Simulation summary

Q: What does PET-OMat-S (machine-learned potential) give for InAl4Sb4As (R3m)?
A: The Hill-averaged shear modulus G_H is 25.42 GPa, the E_Hill is 64.82 GPa, the elastic tensor component C11 is 84.43 GPa, the elastic tensor component C12 is 30.33 GPa, the elastic tensor component C13 is 26.65 GPa and the elastic tensor component C33 is 96.47 GPa.

Task: estimate the PET-OMat-S (machine-learned potential) result for Mg₄S₃Te (Cm, monoclinic).
Answer: Hill-averaged shear modulus G_H 17.42 GPa, E_Hill 46.64 GPa, isotropic Poisson ratio (VRH) 0.339, longitudinal sound speed in the polycrystalline material 5.239 km s⁻¹, polycrystalline transverse sound velocity 2.586 km s⁻¹ and Debye characteristic temperature from elastic data 293.4 K